La3Ga in Pm-3m / r²SCANh / net magnetic moment: 0.00 μB per atom